Calculated properties

Formula; Symmetry; System; Theory; Remark; Result
Nb3As2Te2; P-3m1; -; linear response in PBEsol; -; electron-phonon coupling λ 0.65
AlBO3; Cc; -; r2SCAN; -; "largest coupling of a longitudinal thickness vibration 5.0 %; largest longitudinal piezoelectric strain coefficient 7.2 pC/N; largest longitudinal piezoelectric stress coefficient 0.77 C/m²; largest transverse coefficient e31,f of a clamped film 1.21 C/m²; largest longitudinal piezoelectric voltage coefficient 113.7 mV m/N; largest harvesting figure e31,f²/ε 25.0 GPa"
Sr21La6O26; P1; -; r2SCAN; only rough, in a semimetal; ratio of the second-greatest to the greatest of the three principal plasma energies 0.96
Hf2HgC; R-3m; -; phonons alone in r2SCAN, at 300 K; -; mean free path of electrons at 300 K in r2SCAN 6.9 nm
BaHgSn; P6_3/mmc; -; r2SCAN; -; "density 7.38 g/cm³; energy above competing phases -28 meV/atom; cohesive energy 2.62 eV/atom; states at Fermi level 0.07 per eV per atom"
InPa3N6; Ia-3; -; r2SCANh; -; "calculated least direct gap 1.84 eV; calculated band gap with spin-orbit coupling 1.22 eV; density 9.58 g/cm³; energy above competing phases 110 meV/atom"
GdAu3O6; Pmmn; -; HSE06; the magnetic order is undecided; "largest atomic moment 6.89 μB; magnetisation 0.56 T; lead of parallel spins over the best other order 0.0 meV per magnetic atom"
FeSbO4; I41md; temperature: 300; Boltzmann equation in PET-OMat, on a structure that the potential relaxed and DFT didn't; -; "mean lattice thermal conductivity at 300 K by the Boltzmann equation in a learned potential 20.11 W/(m K); lattice thermal conductivity in its best direction at 300 K by the Boltzmann equation in a learned potential 25.03 W/(m K); lattice thermal conductivity in its worst direction at 300 K by the Boltzmann equation in a learned potential 17.65 W/(m K); ratio of the best direction's lattice thermal conductivity to the worst's at 300 K by the Boltzmann equation in a learned potential 1.42; mean lattice thermal conductivity with one isotope of each element at 300 K by the Boltzmann equation in a learned potential 20.22 W/(m K); mean width of the phonons, as a share of their frequency, at 300 K by the Boltzmann equation in a learned potential 1.12 %"
ZnGa2GeN4; I-4; -; r2SCAN; -; electronic permittivity by r2SCAN 5.59
Hf2TiO3; P-62m; -; r2SCAN; -; volume 12 Å³/atom
BaLaN4; C2; -; r2SCAN, with independent particles; -; "film's extinction coefficient k at 193 nm 0.59; film's refractive index n at 193 nm 1.36"
WOs3B8; P6_3/mmc; -; r2SCAN; -; formation energy -0.3 eV/atom